DFT results

Formula; Symmetry; Case; Method; Electronic density of states near the Fermi level (within about 0.4 eV) [states/eV per atom]
Al3Hf2C4; P6_3/mmc; +5.4% shear strain between [0001] and [1-100]; DFT (LDA); 0.103